Simulation summary

| Crystal | Method | Remark | Activation energy (Ea) relative to the adsorbed reactant state [eV] |
|---|---|---|---|
| reaction Rh(C2H4)2(Cp)* → Rh(cyclo[CCHCHCHCH])(C2H4)2* + H* on Rh(100) | RPBE//rev-vdW-DF2 | an adsorbate's ring lies on the surface, and has nearly left its metal; the barrier may be far too high, as the path may not begin at the reactant's lowest pose | 0.64 |